DFT results

| Crystal | Symmetry | System | Theory | Remark | Nearest-neighbour Au–Si distance, charge state -2 [Å] | Nearest-neighbour Au–Si distance, charge state -3 [Å] |
|---|---|---|---|---|---|---|
| quartz (silica) | P3₂21 | Auᵢ center | HSE06 hybrid DFT | this charge state isn't settled | 2.46 | 2.40 |